Task: estimate the DFT (PBEsol) result for LiCd2AlSe4 (I-4).
Answer: volume 25.2 Å³/atom